Within G0W0@ωB97X-D3(BJ)//ωB97X-D3(BJ), gaseous AgCl(CNMe) (name: chloro(methyl isocyanide)silver) (remark: not checked against measurements) is found to have a binding energy of occupied level 7 (counted from the highest, with levels of like energy grouped) of 16.0 eV, a binding energy of occupied level 8 (counted from the highest, with levels of like energy grouped) of 17.9 eV, a binding energy of occupied level 9 (counted from the highest, with levels of like energy grouped) of 19.9 eV, a binding energy of occupied level 10 (counted from the highest, with levels of like energy grouped) of 22.2 eV, a binding energy of occupied level 11 (counted from the highest, with levels of like energy grouped) of 26.4 eV and a binding energy of occupied level 12 (counted from the highest, with levels of like energy grouped) of 31.6 eV.